When ZrCs2F6 in P-3m1, no. 164 is calculated with hybrid DFT (HSE06), the calculated direct gap Eg,dir is 9.154 eV.